Mg5Hg2S6Se (Imm2); HSE; cell volume per atom: 24.1 A^3/atom
ZnLaMg (P-62m); r²SCAN; cell volume per atom: 25.3 A^3/atom
Zr2Ta4C3 (P3m1); DFT-LDA; cell volume per atom: 14.1 A^3/atom
AuPd4 (Immm), +1% isotropic strain within the (010) plane; PET-OMAD-S (machine-learned potential); cell volume per atom: 15.0 A^3/atom